First-principles data

BaMg2Bi2 (P-3m1, no. 164); r2SCAN+rVV10; nearest-neighbour bond length d(Mg–Bi) 2.95 Å; nearest-neighbour bond length d(Ba–Bi) 3.56 Å
C8H20AlN3 (P-1); r2SCAN+rVV10; nearest-neighbour bond length d(H–C) 1.09 Å; nearest-neighbour bond length d(N–C) 1.44 Å; nearest-neighbour bond length d(Al–C) 1.97 Å
Ra2SrPuO6 (P21/c); r2SCAN meta-GGA; nearest-neighbour bond length d(Pu–O) 2.06 Å; nearest-neighbour bond length d(Sr–O) 2.46 Å; nearest-neighbour bond length d(Ra–O) 2.78 Å
LiScGa2Cl6 (P21/c, no. 14); r2SCAN meta-GGA; nearest-neighbour bond length d(Sc–Cl) 2.49 Å; nearest-neighbour bond length d(Li–Cl) 2.57 Å; nearest-neighbour bond length d(Ga–Cl) 2.97 Å
CoNi2AuN (P4/mmm, no. 123); r2SCAN meta-GGA; nearest-neighbour bond length d(Co–N) 1.88 Å; nearest-neighbour bond length d(Ni–N) 1.93 Å; nearest-neighbour bond length d(Ni–Au) 2.69 Å
Y3In5 (Cmmm, no. 65); r2SCAN meta-GGA; nearest-neighbour bond length d(Y–In) 3.19 Å
NaMgScF6 (P-31c, no. 163); r2SCAN meta-GGA; nearest-neighbour bond length d(Mg–F) 1.99 Å; nearest-neighbour bond length d(Sc–F) 2.02 Å; nearest-neighbour bond length d(Na–F) 2.34 Å
TiNbGa6 (P4/mmm, no. 123); r2SCAN meta-GGA; nearest-neighbour Ga–Ga distance 2.67 Å; nearest-neighbour bond length d(Nb–Ga) 2.67 Å; nearest-neighbour bond length d(Ti–Ga) 2.67 Å
YbCrSb3 (Pbcm); r2SCAN meta-GGA; nearest-neighbour bond length d(Cr–Sb) 2.76 Å; nearest-neighbour Sb–Sb distance 3.05 Å; nearest-neighbour bond length d(Yb–Sb) 3.19 Å
BaAu11Si (C2/m, no. 12); r2SCAN meta-GGA; nearest-neighbour bond length d(Au–Si) 2.46 Å; nearest-neighbour Au–Au distance 2.76 Å; nearest-neighbour bond length d(Ba–Au) 3.43 Å
C14H9Cl3N2OS (P-1, no. 2); r2SCAN+rVV10; nearest-neighbour bond length d(H–N) 1.02 Å; nearest-neighbour bond length d(C–H) 1.08 Å; nearest-neighbour bond length d(C–O) 1.22 Å; nearest-neighbour bond length d(C–N) 1.33 Å; nearest-neighbour C–C distance 1.38 Å; nearest-neighbour bond length d(C–S) 1.68 Å
Ti4Zn5Al2 (P2/m, no. 10); r2SCAN meta-GGA; nearest-neighbour bond length d(Zn–Al) 2.53 Å; nearest-neighbour Zn–Zn distance 2.57 Å; nearest-neighbour Ti–Ti distance 2.72 Å